| Compound | Symmetry | System | Functional | Remark | Result | measured |
|---|---|---|---|---|---|---|
| SnSi11 | P-4m2 | on the lattice of GeSi11 | DFT (LDA) | - | computed Eg 0.20 eV | - |
| Zn2Ge | Fm-3m | - | PET-OMAD-S (machine-learned potential) | - | volume 17.6 Å^3/atom | - |
| Cs4TeSe | P4/mmm | - | DFT-PBEsol | - | volume 52.1 Å^3/atom | - |
| RbKAuP | P21/m | - | BEEF-vdW | - | wavenumber of the lowest-lying optical phonon at the Brillouin zone centre (negative if imaginary) 29.49 cm⁻¹ | - |
| AgY2Mg | P4mm | - | DFT-PBEsol | without LO-TO splitting | highest Γ-point phonon frequency 225 cm⁻¹ | - |
| lithium thiogallate | I-42d | on the lattice of LiInS2 | DFT-HSE06 | - | computed Eg 3.59 eV | unstrained LiGaS2 (Pna21): band gap 4.15 eV |
| PbMn3 | Fm-3m | - | HISS | not the ground state | wavenumber of the lowest-lying optical phonon at the Brillouin zone centre (negative if imaginary) 84.77 cm⁻¹ | - |
| SnMg4Se2Te3 | R3m | +2% biaxial strain in the (0001) plane | DFT-r2SCAN | - | strain energy Es 6.175 meV/atom; average in-plane stress (tensile positive) 1.910 GPa | - |
| CuSn4 | Ccce | -1% uniaxial strain along [010] | DFT-r2SCAN | doubtful | strain energy Es 0.840 meV/atom | - |
| Mg2Ca2Sr2AsP3 | Cm | - | MACE-MPA-0 (machine-learned potential) | - | ΔHf -1.07 eV per atom | - |
| In2PSb | C2/m | - | HSE12s | - | mean density of states in a window of roughly ±0.2 eV centred on EF 0.397 states/eV per atom; Fermi-surface average of vF 8.679 10⁵ m/s | - |
| Sc2O | P4/nmm | - | MACE-MPA-0 (machine-learned potential) | - | volume 15.6 Å^3/atom | - |
| Cs3RbN6Br2 | P4 | - | DFT-PBEsol | - | ΔHf -0.77 eV per atom | - |
| beta-tungsten monoboride | Cmcm | - | DFT-r2SCAN | without LO-TO splitting | highest Γ-point phonon frequency 673 cm⁻¹ | - |
| Cd3S2Se | Imm2 | - | evGW0@PBEsol | - | computed Eg 1.69 eV | - |
| Sn2CdPb2S5 | R-3m | -1.5% biaxial strain in the (0001) plane | WC | - | strain energy Es 3.117 meV/atom; average in-plane stress (tensile positive) -1.398 GPa | - |
| W3Mo5 | C2 | - | DFT-PBEsol | - | volume 15.5 Å^3/atom | - |
| Ag3AuSn | Cm | - | DFT-PBEsol | - | bulk modulus 112 GPa | - |
| AuNi3Ca2 | R-3m | - | DFT-r2SCAN | - | computed Eg 0.00 eV | - |
| AlCuRh2 | Fm-3m | - | PBEsol+DMFT | - | largest local d moment surviving at long times in the paramagnet 0.104 μ_B; maximum short-time (τ = 0) d-shell moment 1.148 μ_B; mass enhancement factor 1.150 | - |
| Rb2MnCl5Br | I4mm | - | DFT-PBEsol | - | VRH shear modulus G 7.48 GPa; Hill Young's modulus EH 18.94 GPa; elastic stiffness c11 24.63 GPa; elastic stiffness c12 6.35 GPa; elastic stiffness c13 9.85 GPa; elastic stiffness c33 20.00 GPa | - |
| Zn3Cd5Se4Te4 | R3m | - | BLYP | doubtful: it includes the strain energy of another functional's geometry | ΔHf -0.53 eV per atom | - |
| RuNiLaSi2 | I-4m2 | on the lattice of LaNiRuGe2 | DFT-HSE06 | without LO-TO splitting | highest Γ-point phonon frequency 361 cm⁻¹ | - |
| BiAl4AsSb2 | R3m | - | DFT-HSE06 | - | computed Eg 0.63 eV | - |
| BiBa2K2Sb | P-4m2 | - | PET-MAD-S 1.6 (machine-learned potential) | - | ΔHf -0.96 eV per atom | - |
| AlLaPAs | P-4m2 | - | DFT-PBEsol | - | volume 28.3 Å^3/atom | - |
| GeNb3C3Sn | Pmm2 | +1.5% biaxial strain in the (001) plane | DFT-HSE06 | - | computed Eg 0.00 eV | - |
| WV2Si6 | C222 | - | DFT-PBEsol | without LO-TO splitting | highest Γ-point phonon frequency 450 cm⁻¹ | - |
| Ba2P | Pnnm | - | WC | - | ΔHf -0.84 eV per atom | - |
| Al3Ga2InAs4Sb2 | Cm | -3% uniaxial strain along [100] | DFT-PBEsol | doubtful: the gap is so narrow that the bands may be crossed or inverted | computed Eg 0.08 eV | - |
| CdMg2S2Se | Cmc2_1 | - | B3PW91 | - | computed Eg 3.71 eV | - |
| SnHgNa2Se4 | I-4 | - | DFT (LDA) | doubtful: it includes the strain energy of another functional's geometry | ΔHf -0.59 eV per atom | - |